DFT-PBE predicts that Ta on the Zr site (Ta_Zr) in ZrTi₂N₃ [P3̄m1, no. 164] (1 out of 4) has a substitutional energy of 1.41 eV.
DFT-PBE predicts that O substituting for B in YB2C2 [C2/m] (1 in 12) has a substitutional energy of 1.10 eV.
DFT-PBEsol predicts that Al on the Si site (Al_Si) (8-fold site) in ZrCuSi₂ [P4/nmm, no. 129] (1 out of 16) has a substitutional energy of 0.61 eV.
PBE+D3(BJ) gives Br on the S site (Br_S) (next to 3 Nb) in NbSnS₄ [P3̄m1, no. 164] (1 out of 16) a substitutional energy of -0.34 eV.